AgBaSSe₂Y [Cmcm] by HSE06 + SOC -> intrinsic a-axis conductivity per unit relaxation time (σa/τ) at T = 900 K 1.5e-05 ×10¹⁸ per Ω m s, undoped electrical conductivity over relaxation time along the b axis at 900 K 8.6e-06 ×10¹⁸ per Ω m s, σc/τ (undoped, 900 K) 5.6e-06 ×10¹⁸ per Ω m s
C₆H₂KN₃O₇ [P2₁/m] by r²SCAN + SOC -> electrical conductivity per relaxation time σ/τ of the undoped material at 900 K 4.6e-05 ×10¹⁸ per Ω m s
Cd₄NaP₃ [R3̄m] by HSE06 + SOC -> electrical conductivity per relaxation time σ/τ of the undoped material at 300 K 3.3e-06 ×10¹⁸ per Ω m s
Ag₃As₂K₃ [R3̄m] by r²SCAN + SOC -> σc/τ (undoped, 600 K) 6.3e-06 ×10¹⁸ per Ω m s
Zr2FePdBi2 [I-42d] by HSE06 + SOC -> intrinsic a-axis conductivity per unit relaxation time (σa/τ) at T = 600 K 0.00077 ×10¹⁸ per Ω m s, intrinsic a-axis conductivity per unit relaxation time (σa/τ) at T = 900 K 0.037 ×10¹⁸ per Ω m s, σc/τ (undoped, 600 K) 0.00033 ×10¹⁸ per Ω m s, σc/τ (undoped, 900 K) 0.015 ×10¹⁸ per Ω m s
Sb₂Sn₂Te₅ [P3̄m1] by r²SCAN + SOC (remark: The undoped crystal's own electrons and holes change the coefficient by 10 μV/K or more up to 10¹⁹ per cm³ at 300 K, up to 10²⁰ at 600 K and up to 10²⁰ at 900 K, and the second set's often at heavier doping and lower temperature too. Those values hang on the overlap, and on giving electrons and holes the same relaxation time. r2SCAN can close a real gap) -> σc/τ (undoped, 300 K) 3.3 ×10¹⁸ per Ω m s, σc/τ (undoped, 600 K) 7.0 ×10¹⁸ per Ω m s, σc/τ (undoped, 900 K) 12 ×10¹⁸ per Ω m s
paraelectric P₂S₆Sn₂ by r²SCAN + SOC -> electrical conductivity per relaxation time σ/τ of the undoped material at 900 K 5.4e-05 ×10¹⁸ per Ω m s
Al₂Se₅ [C2/m] by HSE06 + SOC -> intrinsic electrical conductivity in the most conductive direction divided by the relaxation time at 900 K 0.00013 ×10¹⁸ per Ω m s, undoped electrical conductivity over relaxation time along the second principal axis at 900 K 2.4e-05 ×10¹⁸ per Ω m s, lowest principal conductivity over scattering time at 900 K without doping 8e-06 ×10¹⁸ per Ω m s